First-principles data

Calculations on the reaction (O)2Zr(C5H5)(NMe2)* + H2O → (O)2Zr(C5H5)(OH)* + HNMe2 (co-reactant's ligand exchange; following O-H* + ZrCp(NMe2)3 → O-Zr(C5H5)(NMe2)2* + HNMe2 and then O-H* + O-Zr(C5H5)(NMe2)2* → (O)2Zr(C5H5)(NMe2)* + HNMe2; the grafted Zr is bonded to two O of the surface) on OH-terminated amorphous SiO2 (4.1 OH nm⁻²) (1.45 nm² cell) with RPBE//r2SCAN+rVV10 (remark: r2SCAN+rVV10 missed its lab check on barriers; a higher saddle may lie on the way; one patch of a glass that a learned potential made; the reference surface relaxed to a lower form) yield a reaction barrier with respect to the adsorbed initial state of 0.74 eV, a TS energy relative to isolated reactants of 0.40 eV, an E(TS) − E(adsorbed products) of 0.95 eV and an effective barrier with desorption included (largest climb from any state to a later one along the reaction path) of 0.74 eV.